{"compound": "ordered VTa0.5Nb0.5O4", "space_group": "Cmm2", "system": "antiferromagnetic order between adjacent (110) planes", "method": "r²SCAN+rVV10", "density of states within about 0.4 eV of the Fermi level [states/eV per atom]": 0.472, "largest spin moment on one atom [μB]": 1.723}
{"compound": "BaNi4InO7", "space_group": "F-43m", "method": "rMS-RPBEl", "density of states within about 0.4 eV of the Fermi level [states/eV per atom]": 0.517, "spin polarisation near the Fermi level [%]": -99.27, "largest spin moment on one atom [μB]": 1.700}
{"compound": "ZrB12", "space_group": "Fm-3m", "method": "r²SCAN+rVV10", "density of states within about 0.4 eV of the Fermi level [states/eV per atom]": 0.096}
{"compound": "Mg4NiPtS8", "space_group": "C2/m", "system": "uniaxially strained by -0.8% along [100]", "method": "r2SCAN meta-GGA", "remark": "doubtful: the average over energy may be far from the value at the Fermi level itself, and can even change the other way", "density of states within about 0.4 eV of the Fermi level [states/eV per atom]": 0.336}
{"compound": "In3B5N6As2", "space_group": "Pmm2", "method": "rev-vdW-DF2", "density of states within about 0.4 eV of the Fermi level [states/eV per atom]": 0.331}
{"compound": "HfReSe3Te", "space_group": "Pm", "method": "r²SCAN+rVV10", "density of states within about 0.4 eV of the Fermi level [states/eV per atom]": 0.543}
{"compound": "ordered InAs0.5P0.5", "space_group": "P4/mmm", "method": "r2SCAN meta-GGA", "density of states within about 0.4 eV of the Fermi level [states/eV per atom]": 0.437, "energy relative to the P4/nmm order [meV/atom]": 5.399}
{"compound": "Mn4Hg2SeTe5", "space_group": "Cm", "system": "on the lattice of Cd4Hg2SeTe5", "method": "DFT (PBEsol)", "density of states within about 0.4 eV of the Fermi level [states/eV per atom]": 0.240, "spin polarisation near the Fermi level [%]": -51.70, "largest spin moment on one atom [μB]": 4.368}
{"compound": "MgRuAgIn", "space_group": "P-42m", "method": "r2SCAN meta-GGA", "density of states within about 0.4 eV of the Fermi level [states/eV per atom]": 0.390}
{"compound": "NiVO4", "space_group": "Imma", "method": "GAM", "density of states within about 0.4 eV of the Fermi level [states/eV per atom]": 0.463, "spin polarisation near the Fermi level [%]": -11.83, "largest spin moment on one atom [μB]": 0.825}
{"compound": "Gd3AlO", "space_group": "P-4m2", "system": "P = 3 GPa", "method": "HSE06 hybrid DFT", "density of states within about 0.4 eV of the Fermi level [states/eV per atom]": 0.417, "largest spin moment on one atom [μB]": 7.099}
{"compound": "SnIn4Te7", "space_group": "P-3m1", "method": "v2-sregTM", "density of states within about 0.4 eV of the Fermi level [states/eV per atom]": 0.307}
{"compound": "Nb6Fe7 μ phase", "method": "MS-B86bl", "density of states within about 0.4 eV of the Fermi level [states/eV per atom]": 1.014, "spin polarisation near the Fermi level [%]": -4.30, "largest spin moment on one atom [μB]": 1.998}
{"compound": "TaNbNi2Si2", "space_group": "Pmn21", "system": "at 8 GPa", "method": "HSE06 hybrid DFT", "density of states within about 0.4 eV of the Fermi level [states/eV per atom]": 0.385}
{"compound": "Hf3Zr2TiAu6", "space_group": "Cmm2", "method": "MVS", "density of states within about 0.4 eV of the Fermi level [states/eV per atom]": 0.456}
{"compound": "Cu2ZnSnSe2Te2", "space_group": "P1", "method": "SG4", "density of states within about 0.4 eV of the Fermi level [states/eV per atom]": 0.149}
{"compound": "Mo16AgAu", "space_group": "C2/m", "method": "DFT (PBEsol)", "density of states within about 0.4 eV of the Fermi level [states/eV per atom]": 0.859, "shear modulus (Hill average) [GPa]": 68.92, "Young's modulus (Hill average) [GPa]": 189.6, "Poisson's ratio (Hill average)": 0.375, "longitudinal speed of sound in a polycrystal [km/s]": 5.625, "transverse speed of sound in a polycrystal [km/s]": 2.514}
{"compound": "Mn3Pd11", "space_group": "C2/m", "method": "DFT (PBEsol)", "density of states within about 0.4 eV of the Fermi level [states/eV per atom]": 1.056, "spin polarisation near the Fermi level [%]": 17.99, "largest spin moment on one atom [μB]": 3.881}
{"compound": "BaAg2CuF8", "space_group": "I-4", "method": "MS-PBEl", "density of states within about 0.4 eV of the Fermi level [states/eV per atom]": 0.227, "spin polarisation near the Fermi level [%]": 17.20, "largest spin moment on one atom [μB]": 0.718}
{"compound": "WMoC", "space_group": "Pca21", "system": "+1.6% uniaxial strain along [001], other dimensions held", "method": "DFT (PBEsol)", "density of states within about 0.4 eV of the Fermi level [states/eV per atom]": 0.525, "energy relative to the unstrained cell [meV/atom]": 4.728, "uniaxial stress, positive in tension [GPa]": 8.443}
{"compound": "W4RuRhAl6", "space_group": "P-3m1", "method": "r2SCAN meta-GGA", "density of states within about 0.4 eV of the Fermi level [states/eV per atom]": 0.434}
{"compound": "Sc2NiSi4", "space_group": "Ibam", "method": "BLYP", "density of states within about 0.4 eV of the Fermi level [states/eV per atom]": 0.452}
{"compound": "MgCu2SiS2TeSe", "space_group": "Cc", "method": "DFT-LDA", "density of states within about 0.4 eV of the Fermi level [states/eV per atom]": 0.392}
{"compound": "ordered Hf0.25Zr0.25Ti0.5Si2", "space_group": "Pm", "system": "under biaxial strain of -0.8% in the (100) plane", "method": "DFT (PBEsol)", "density of states within about 0.4 eV of the Fermi level [states/eV per atom]": 0.280, "energy relative to the unstrained cell [meV/atom]": 1.644, "mean in-plane stress, positive in tension [GPa]": -2.118}
{"compound": "NiPdIn2", "space_group": "Pmm2", "system": "under biaxial strain of +1% in the (001) plane", "method": "r2SCAN meta-GGA", "density of states within about 0.4 eV of the Fermi level [states/eV per atom]": 0.401, "energy relative to the unstrained cell [meV/atom]": 1.907, "mean in-plane stress, positive in tension [GPa]": 1.751}
{"compound": "Ir4SiGe", "space_group": "Pmn21", "system": "on the lattice of Co4SiGe", "method": "r²SCAN+rVV10", "density of states within about 0.4 eV of the Fermi level [states/eV per atom]": 0.327}
{"compound": "ordered NbMo0.5W0.5Se5", "space_group": "P-4m2", "method": "DFT (PBEsol)", "density of states within about 0.4 eV of the Fermi level [states/eV per atom]": 0.506}
{"compound": "ordered Ni4Zn2.5Hg0.5Ge", "space_group": "Cmmm", "system": "under biaxial strain of +2.4% in the (001) plane", "method": "r2SCAN meta-GGA", "density of states within about 0.4 eV of the Fermi level [states/eV per atom]": 0.466, "energy relative to the unstrained cell [meV/atom]": 4.254, "mean in-plane stress, positive in tension [GPa]": 3.258}
{"compound": "CsUZrTe5", "space_group": "Pmma", "system": "under +1.5% shear between [001] and [010]", "method": "PBEsol+SOC", "density of states within about 0.4 eV of the Fermi level [states/eV per atom]": 0.832, "largest spin moment on one atom [μB]": 1.439, "largest orbital moment on one atom, in size [μB]": 2.140}
{"compound": "ordered Hf0.75Zr0.25Ru", "space_group": "Fmmm", "method": "DFT (PBEsol)", "density of states within about 0.4 eV of the Fermi level [states/eV per atom]": 0.304, "highest zone-centre vibration of the computed cell [cm⁻¹]": 220.6, "energy relative to the Pmmm order [meV/atom]": 0.122}
{"compound": "ZrNbFe2P2", "space_group": "Pmn2_1", "system": "under +1.5% shear between [001] and [010]", "method": "r2SCAN meta-GGA", "remark": "doubtful: the average over energy may be far from the value at the Fermi level itself, and can even change the other way", "density of states within about 0.4 eV of the Fermi level [states/eV per atom]": 0.585}
{"compound": "ScHf3C2Te2", "space_group": "P-6m2", "method": "r2SCAN meta-GGA", "density of states within about 0.4 eV of the Fermi level [states/eV per atom]": 0.304, "energy relative to the P3m1 order [meV/atom]": -0.767}